Simulation summary

Calculations on InY2Zn (Amm2) with AM05 (remark: doubtful: it includes the strain energy of another functional's geometry) yield an energy difference ΔE with respect to the P4/mmm phase of 68.15 meV/atom. Calculations on PbTh (R-3m) with HSE06 (remark: doubtful: it includes the strain energy of another functional's geometry) yield an energy difference ΔE with respect to the P4/mmm phase of 141.6 meV/atom. Calculations on AuCu2Al (F-43m) with PET-OMAD-S (machine-learned potential) yield an energy difference ΔE with respect to the P4/mmm phase of 9.34 meV/atom.